Crystal	Space group	System	Functional	Remark	Result
MgSiAs₂O₈	#38	-	MACE-MPA-0+D3(BJ) (machine-learned potential)	-	lowest optical phonon at the zone centre (negative if imaginary) 115.4 cm⁻¹
L12 InLa₃	-	-	PET-OMat-S (machine-learned potential)	-	lowest optical phonon at the zone centre (negative if imaginary) 41.17 cm⁻¹
ScInN2	P4/nmm	-	DFT-PBE	-	lowest optical phonon at the zone centre (negative if imaginary) 110.5 cm⁻¹
GaIn₃Se₂S₂	#156	-	PBE+D3(BJ)	-	lowest optical phonon at the zone centre (negative if imaginary) 20.07 cm⁻¹
HfSiO₄	#216	-	LAK	-	lowest optical phonon at the zone centre (negative if imaginary) 34.66 cm⁻¹
Al5P3As2	I-4m2	-	GFN1-xTB (tight binding)	-	lowest optical phonon at the zone centre (negative if imaginary) 63.72 cm⁻¹
AlNaSi	#129	under uniaxial strain of -0.75% in the [001] direction	PET-MAD-S 1.6 (machine-learned potential)	-	lowest optical phonon at the zone centre (negative if imaginary) 129.9 cm⁻¹
Ir₂P	#225	-	DFT-r2SCAN	-	lowest optical phonon at the zone centre (negative if imaginary) 187.8 cm⁻¹
MoSSe	#187	uniaxial strain ∥ [0001]: +1%, transverse dimensions constant	GFN1-xTB (tight binding)	doubtful: it relaxed to a cell whose proportions differ from the given one's by over 8%	lowest optical phonon at the zone centre (negative if imaginary) 17.28 cm⁻¹
Ga₂Se₂Te	#166	-	DFT (LDA)	-	lowest optical phonon at the zone centre (negative if imaginary) -30.04 cm⁻¹
WMo3S6Se2	Cm	-	GFN1-xTB (tight binding)	doubtful: it relaxed to a cell whose proportions differ from the given one's by over 8%	lowest optical phonon at the zone centre (negative if imaginary) 20.46 cm⁻¹
AuAg	P4/mmm	-	DFT-PBEsol	-	lowest optical phonon at the zone centre (negative if imaginary) 102.2 cm⁻¹
W₄Nb	#12	-	PET-MAD-S 1.6 (machine-learned potential)	-	lowest optical phonon at the zone centre (negative if imaginary) 117.2 cm⁻¹
HgZnSeTe	#156	-	DFT-PBE	-	lowest optical phonon at the zone centre (negative if imaginary) 29.03 cm⁻¹
tetragonal TiSrO₃	-	-3% biaxial strain in (001), no Poisson relaxation	DFT-PBE	doubtful	lowest optical phonon at the zone centre (negative if imaginary) -78.83 cm⁻¹
ScTeCl	-	sheet, +3% biaxial strain in its plane	DFT-PBEsol	-	lowest optical phonon at the zone centre (negative if imaginary) 121.5 cm⁻¹
GaAlNSb	Pm	-	PET-OMat-S (machine-learned potential)	-	lowest optical phonon at the zone centre (negative if imaginary) 53.85 cm⁻¹
ZnSc₂SiO₆	#14	-	rigid-ion Morse (force field)	-	lowest optical phonon at the zone centre (negative if imaginary) 86.41 cm⁻¹
SnSiO₄	#65	ε_biax = +1.5% in the (010) plane	DFT-PBEsol	-	lowest optical phonon at the zone centre (negative if imaginary) 157.9 cm⁻¹; mean electronic relative permittivity 4.220
Ni₂OsSi	#225	-	SevenNet-l3i5 (machine-learned potential)	-	lowest optical phonon at the zone centre (negative if imaginary) -28.30 cm⁻¹
CoRh	#187	-	SevenNet-l3i5 (machine-learned potential)	-	lowest optical phonon at the zone centre (negative if imaginary) 138.3 cm⁻¹
BiLiO₂	#166	-	DFT-PBE	-	lowest optical phonon at the zone centre (negative if imaginary) -179.8 cm⁻¹
Re	#194	under uniaxial strain of +3% in the [0001] direction	PET-MAD-S 1.6 (machine-learned potential)	-	lowest optical phonon at the zone centre (negative if imaginary) 75.95 cm⁻¹
AlB₃As₄	#215	-	PET-OMat-S (machine-learned potential)	-	lowest optical phonon at the zone centre (negative if imaginary) 143.3 cm⁻¹